Calculated properties

Formula; System; Theory; Remark; Result
interstitial S in the Rh(100) subsurface; S coverage of 1.7 atoms/nm², most favorable site 2.15 to 4.3 Å beneath the surface; rev-vdW-DF2; -; "S vib. freq. (fixed host, min. of 3 modes) 334 cm-1; intermediate frequency among the three frozen-host vibrational modes of the sulfur atom 336 cm-1; highest of the three vibrational frequencies of S (host atoms fixed) 434 cm-1"
excess sulfur atom in a-Ti35Si22N43; in one cell, at the highest saddle of the easiest endless path, with nearby atoms N 1.95, Ti 2.35, Ti 2.46, Ti 2.48, Ti 2.50, Ti 2.93 Å away; r2SCAN; "a learned potential made the glass; no mode is imaginary here, as the unstable one also moves the host"; "ω_min of the three S vibrational modes in the frozen-host approximation 128 cm-1; partial-Hessian vibrational frequency (only the S atom displaced, middle of three modes) 231 cm-1; highest of the three S vibrational frequencies with host atoms fixed 340 cm-1"